Computed values

Compound & System & Theory & Remark & In 1s BE shift (initial state only) vs. mean In BE of the defect-free film [eV] & Initial-state In 1s core-level shift (CLS) from the same atom's binding energy in the pristine structure [eV] \\
\hline
low-density a-InGaZnO$_4$ (ρ = 5.53 g/cm³) & In atom (with a share of the trapped electrons; neighbours O at 2.13, 2.18, 2.24 and 2.26 Å; nearest metal In at 2.81 Å; 3.74 Å from the defect) at interstitial H (charge -1; as a hydroxyl; nearest metals Zn at 2.3 Å, In at 2.5 Å, In at 2.6 Å, In at 3.0 Å and Ga at 3.5 Å) & r²SCAN & not checked against measurements; a learned potential made the glass; metals trap two of the electrons, and in HSE06 such forms are almost never as stable as charge +1; includes a lasting rearrangement of the glass; without the cell's charged background, about 0.2 eV higher per unit of positive charge; with the core hole its sign may differ & 0.16 & 0.23 \\